DFT results

vdW-DF2 predicts that the (101̄0) surface of SrAu₆Si (space group No. 166) (t_film = 3.9 Å) has a vacuum work function of 4.24 eV. HSEsol predicts that the (010) surface of Hf6C5O (space group C2/m) (14.6 Å film) has a vacuum work function of 3.67 eV. r2SCAN meta-GGA predicts that the (100) surface of CaNiAgGe (space group No. 129) (t_film = 3.9 Å) has a vacuum work function of 4.03 eV. r2SCAN meta-GGA gives the (112̄0) surface of HfZr₂NbN₄ (space group No. 160) (t_film = 6.4 Å) a vacuum work function of 3.00 eV.